DFT results

Hf4CoBi2 in I4/mcm / GGA-PBEsol (remark: without LO-TO splitting) / highest optical phonon frequency at Γ 308 cm-1
ZrGe3S2Se6 in P1 / rev-vdW-DF2 (remark: doubtful: the cell and its end members may not have kept one structure) / excess enthalpy over a mechanical mixture of P-1 Zr2SSe3 and P-1 Ge2SSe3 48.66 meV/atom
Fe7Ni2, (0001) film, about 7 Å thick ({111} on the underlying cubic axes), with Ru for the outermost Fe / HSE / net magnetic moment μ 2.29 μB per atom
Fe3Pt in Pm-3n, neutral Fe-on-Pt antisite (Fe_{Pt}), 32 atoms per supercell / GGA-PBEsol / DOS within ~0.4 eV of E_F 0.834 states/eV per atom / spin polarisation near the Fermi level -38.91 % / total spin magnetic moment of the cell 69.85 Bohr magnetons / largest on-site spin moment 2.748 Bohr magnetons
Ti6GeSi2 in P-62m, (10-10) face, 5.9 Å thick / PET-OMat-S (machine-learned potential) / surface energy σ 2.16 J/m2
BaGaAlTe4 in P4/nbm, (100) face, 4.2 Å thick / GGA-PBEsol / ionisation energy 5.26 eV
CaMnF6 in Fm-3m, (001) surface, 8.1 Å film / r²SCAN / largest on-site spin moment 2.750 Bohr magnetons
RbLi2F3 in Immm / LDA / hole eff. mass (directional harmonic avg.) 2.170 m₀
Ti4CoZn3 in P4/mmm, (110) face, 4.3 Å thick / PBEsol+DMFT / largest paramagnetic-state d-shell local moment at long times 0.964 Bohr magnetons / highest instantaneous on-site magnetic moment of the d electrons 1.934 Bohr magnetons / quasiparticle mass enhancement 1.724
Mg2CdZnSe4 in P3m1, (11-20) surface, 8.3 Å film / r²SCAN / calculated band gap 2.65 eV
Fe11Ni2Co2Pt in Pmmm, two widely spaced dopants / HSE (remark: doubtful: it includes the strain energy of another functional's geometry) / pair interaction energy (negative = attractive) 0.392 eV
cadmium metastannate (CdSnO3) in P21/m / HSEsol (remark: doubtful) / hole eff. mass (directional harmonic avg.) 1.138 m₀
RhBi4 in P4/nbm / MACE-MPA-0 (machine-learned potential) / atomic volume 28.1 Å^3/atom
Ca4AuSnN2 in Amm2, (110) surface, 4.3 Å film / v2-sregTM / calculated band gap 0.00 eV
1T-titanium disulfide, substitutional Rh impurity at the Ti site (Rh_{Ti}), site fraction 1/9 / rVV10 / ΔE_sub 3.11 eV
famatinite-type Cu3SbSe4, substitutional vanadium impurity at the Sb site, site fraction 1/4 / TM / DOS within ~0.4 eV of E_F 0.387 states/eV per atom
Rb3Mn2Br7 in I4/mmm, neutral Br-site vacancy (V_{Br}) (site 1 of 3), 24 atoms per supercell / GGA-PBEsol (remark: not the ground state) / largest on-site spin moment 4.295 Bohr magnetons
Y2RhZn6 in P-3m1 / SevenNet-0 (machine-learned potential) / single-crystal elastic constant C44 16.02 GPa / Poisson's ratio from the Hill-averaged bulk and shear moduli 0.443 / v_L (polycrystal) 3.722 km s⁻¹ / polycrystalline shear wave velocity 1.190 km s⁻¹ / θ_D from the mean sound velocity 153.5 K
Hf3ZnO in Cmcm / vdW-DF-cx / DOS within ~0.4 eV of E_F 0.620 states/eV per atom
Ba5Ga5Si in P-6m2, neutral Si-on-Ga antisite (Si_{Ga}) (4-fold site), 33 atoms per supercell / r²SCAN / DOS within ~0.4 eV of E_F 0.344 states/eV per atom
AlB2-type yttrium diboride, substitutional Se impurity at the B site (Se_{B}), site fraction 1/36 / SevenNet-l3i5 (machine-learned potential) / ΔE_sub -0.02 eV
Ba3SrO3 in R3m / MACE-MPA-0 (machine-learned potential) / atomic volume 31.5 Å^3/atom
CaYCuSTe2 in Cmcm, Bi substituting for Ca, 1 in 6 / PET-OMat-S (machine-learned potential) / ΔE_sub 4.08 eV
Fe7InN2 in Fm-3m, O substituting for N, 1 in 8 / GGA-PBEsol / DOS within ~0.4 eV of E_F 1.107 states/eV per atom / spin polarisation near the Fermi level -40.05 % / total spin magnetic moment of the cell 57.24 Bohr magnetons / largest on-site spin moment 2.993 Bohr magnetons
ordered Mg1.5Zn0.5GeO4 in R-3m, substitutional Si impurity at the Ge site (Si_{Ge}), site fraction 1/4 / B3PW91 / calculated max. energy gap near E_F 4.870 eV / calculated electronic gap between occupied and empty levels 4.870 eV
Hf3Zr3FeBi2 in P31m, substitutional Na impurity at the Zr site (Na_{Zr}), site fraction 1/9 / r2SCAN-L (remark: doubtful: it includes the strain energy of another functional's geometry) / ΔE_sub 1.03 eV
MnPd6Ni in P4/mmm / r²SCAN (remark: doubtful: the run may have ended in a false, metastable or unconverged electronic or spin state) / DOS within ~0.4 eV of E_F 0.931 states/eV per atom / spin polarisation near the Fermi level -46.16 %
Co3Pd2Ni3 in P3m1 / LDA (remark: doubtful: it includes the strain energy of another functional's geometry) / formation energy per atom 0.11 eV atom⁻¹
Pd3Te2 in Cmcm, Cd substituting for Pd (9-fold site), 5.56% Cd / HSE / DOS within ~0.4 eV of E_F 0.384 states/eV per atom
LaPdIn in P31m, neutral Pd-site vacancy (V_{Pd}) (next to 6 In and 3 La), 27-atom simulation cell, with respect to the elemental phases / r2SCAN+SOC (remark: doubtful: it includes the strain energy of another functional's geometry) / formation energy 1.86 eV
Ca2Rh6B in Fm-3m, (111) surface, 18.7 Å film / r2SCAN+rVV10 / surface energy σ 1.89 J/m2
K2HgSiTe4 in I-42m, substitutional Au impurity at the Hg site (Au_{Hg}), site fraction 1/4 / rev-vdW-DF2 (remark: doubtful: it includes the strain energy of another functional's geometry) / ΔE_sub 0.95 eV